First-principles data

Ca2LuRuO6 in P21/c was studied in r2SCAN meta-GGA, where its number of electrons in occupied 5d states per Lu atom equals 1.3, its centroid of the occupied Lu 5d PDOS (E_VBM = 0) equals -3.21 eV, its number of electrons in occupied 4f states per Lu atom equals 14, its centroid of the occupied Lu 4f PDOS (E_VBM = 0) equals -2.11 eV, its number of electrons in occupied 4d states per Ru atom equals 5.5 and its centroid of the occupied Ru 4d PDOS (E_VBM = 0) equals -4.17 eV. La3Ir2Ge3 in Cmcm was studied in r2SCAN meta-GGA, where its number of electrons in occupied 4s states per Ge atom equals 1.4, its Ge 4s-band center vs. EF (occupied states) equals -8.66 eV, its number of electrons in occupied 4p states per Ge atom equals 2.8 and its Ge 4p-band center vs. EF (occupied states) equals -2.76 eV.